Computed values

Compound	Symmetry	Theory	Resistivity at 300 K [μΩ cm]
C1 Hf3 N3 Ti1	P3m1	DFT (PBEsol)	23
Ti2Ni	I4/mmm	DFT (PBEsol)	19